compound & symmetry & method & calculated electronic band gap [eV] \\
\hline
La2PdAl2 & C2/m & HISS & 0.00 \\